First-principles data

gaseous CH2BrI, name: bromoiodomethane by ωB97M-V//ωB97X-D3(BJ) -> I 5p component of the MO emptied upon vertical ionization 85 %, Br 4p component of the MO emptied upon vertical ionization 14 %, r$_{rms}$ (ionized orbital, vertical ionization) 1.9 Å
gaseous MnI3, name: manganese triiodide by ωB97M-V//ωB97X-D3(BJ) (remark: spin-contaminated; lacks the spin-orbit correction) -> I 5p component of the MO emptied upon vertical ionization 93 %, Mn 3d component of the MO emptied upon vertical ionization 6 %, r$_{rms}$ (ionized orbital, vertical ionization) 2.3 Å
gaseous GeFI, name: fluoroiodogermylene by ωB97M-V//ωB97X-D3(BJ) -> I 5p component of the MO emptied upon vertical ionization 82 %, Ge 4s component of the MO emptied upon vertical ionization 7 %, Ge 4p component of the MO emptied upon vertical ionization 7 %, r$_{rms}$ (ionized orbital, vertical ionization) 1.8 Å
gaseous SiHF2I, name: difluoroiodosilane by ωB97M-V//ωB97X-D3(BJ) -> I 5p component of the MO emptied upon vertical ionization 94 %, r$_{rms}$ (ionized orbital, vertical ionization) 1.5 Å
gaseous GaI, name: gallium monoiodide by ωB97M-V//ωB97X-D3(BJ) -> I 5p component of the MO emptied upon vertical ionization 55 %, Ga 4s component of the MO emptied upon vertical ionization 27 %, Ga 4p component of the MO emptied upon vertical ionization 15 %, r$_{rms}$ (ionized orbital, vertical ionization) 2.1 Å
gaseous CH3I, name: iodomethane by ωB97M-V//ωB97X-D3(BJ) -> I 5p component of the MO emptied upon vertical ionization 96 %, r$_{rms}$ (ionized orbital, vertical ionization) 1.5 Å
gaseous HfI4, name: hafnium tetraiodide by ωB97M-V//ωB97X-D3(BJ) -> I 5p component of the MO emptied upon vertical ionization 100 %, r$_{rms}$ (ionized orbital, vertical ionization) 2.9 Å